Computed values

crystal	space group	theory	result
MnCo3B2	Fmm2	r2SCAN	density of states N(E) averaged over approximately E_F ± 0.4 eV 0.556 states/eV per atom; degree of spin polarisation around E_F -22.24 %; maximum phonon frequency at Γ (simulation cell) 587.8 cm^-1; largest local spin magnetic moment μ_spin 2.919 Bohr magnetons
ordered PbGe0.5Sn0.5	R-3m	r2SCAN	density of states N(E) averaged over approximately E_F ± 0.4 eV 0.193 states/eV per atom
A15 Nb3Au	-	LDA	density of states N(E) averaged over approximately E_F ± 0.4 eV 1.137 states/eV per atom
Sc3TaO	Pm-3m	PBEsol	density of states N(E) averaged over approximately E_F ± 0.4 eV 1.095 states/eV per atom; maximum phonon frequency at Γ (simulation cell) 424.7 cm^-1